DFT results

GGA-PBEsol run on monoclinic AlCsS₂ (C2/c, monoclinic), uniaxial [010] strain of +2.4%, laterally clamped finished: low-frequency dielectric constant = 8
GGA-PBEsol run on trigonal K₃ClBr₂ (P-3m1, trigonal) finished: low-frequency dielectric constant = 5
GGA-PBEsol run on cubic OsTaLiGe (F-43m, cubic) finished: low-frequency dielectric constant = 37
r²SCAN run on cubic AcSCl (F-43m, cubic) finished: low-frequency dielectric constant = 12
GGA-PBEsol run on KRbHgTe (F-43m) finished: low-frequency dielectric constant = 14
GGA-PBEsol run on monoclinic Si₃Ge₃N₈ (Cc, monoclinic) finished: low-frequency dielectric constant = 9
GGA-PBEsol run on beta-Si3N4 (P63/m), +1.12% shear strain between [0001] and [1-100] finished: low-frequency dielectric constant = 8 [observed: unstrained Si3N4 (β, P63/m): static permittivity = 7.9 (ceramic, 298 K)]
GGA-PBEsol run on Na2CdSnS3Se (Cm) (remark: doubtful) finished: low-frequency dielectric constant = 8
GGA-PBEsol run on SrThF6 (R-3) finished: low-frequency dielectric constant = 5
GGA-PBEsol run on cubic TiCu₃LiSe₄ (P-43m, cubic) finished: low-frequency dielectric constant = 9
r²SCAN run on CdIn2SiO6 (R-3) finished: low-frequency dielectric constant = 14
GGA-PBEsol run on BaMgAsBr (P4/nmm), +2% biaxial strain in the (110) plane finished: low-frequency dielectric constant = 20
r²SCAN run on monoclinic GaAlSe₃ (Cc, monoclinic) finished: low-frequency dielectric constant = 7
GGA-PBEsol run on NaSr2InI2Br4 (P1), at 0.5 GPa finished: low-frequency dielectric constant = 9
r²SCAN run on monoclinic Zn₅BeSSe₅ (Pm, monoclinic) finished: low-frequency dielectric constant = 9
GGA-PBEsol run on trigonal Al₃Ga₅N₈ (P3m1, trigonal) finished: low-frequency dielectric constant = 10
r2SCAN+D4 run on cubic SiC₂N₄ (Pn-3m, cubic), pressure: 1 GPa finished: low-frequency dielectric constant = 4
GGA-PBEsol run on hexagonal SiGe (P6₃mc, hexagonal) (remark: doubtful) finished: low-frequency dielectric constant = 15
GGA-PBEsol run on cubic perovskite YbCsCl₃ finished: low-frequency dielectric constant = 9
GGA-PBEsol run on rhombohedral TlScS₂ (R-3m, rhombohedral) finished: low-frequency dielectric constant = 29
r²SCAN run on monoclinic Zn₃PI₃ (Pm, monoclinic), uniaxially strained by -3.6% along [100] finished: low-frequency dielectric constant = 9
r²SCAN run on triclinic La₃Cs₃Te₂S₄ (P1, triclinic) finished: low-frequency dielectric constant = 13
GGA-PBEsol run on rhombohedral Zn₃CaBa₂O₃S₃ (R3, rhombohedral) finished: low-frequency dielectric constant = 12
r²SCAN run on IrAsTe (P213) finished: low-frequency dielectric constant = 22
r²SCAN run on LaZrTaO6 (P-31c) finished: low-frequency dielectric constant = 26
GGA-PBEsol run on γ-TeO₂ (P2₁2₁2₁, orthorhombic) finished: low-frequency dielectric constant = 17 [observed: TeO2 (paratellurite, P41212): static permittivity = 23.44 (single crystal, 300 K)]
GGA-PBEsol run on cubic TlPtHfLi (F-43m, cubic) finished: low-frequency dielectric constant = 26
r²SCAN run on ZrTi2Ni3Si3 (P3m1), +1.5% biaxial strain in the (0001) plane (remark: doubtful) finished: low-frequency dielectric constant = 26
r2SCAN+D3(BJ) run on orthorhombic CN (Pnnm, orthorhombic) finished: low-frequency dielectric constant = 6
GGA-PBEsol run on C-type Lu₂Si₂O₇, pressure: 4 GPa finished: low-frequency dielectric constant = 9
r²SCAN run on monoclinic La₃Cs₃Te₅S (Cm, monoclinic) finished: low-frequency dielectric constant = 12
GGA-PBEsol run on Ca3MgPAsI2 (Pm) finished: low-frequency dielectric constant = 13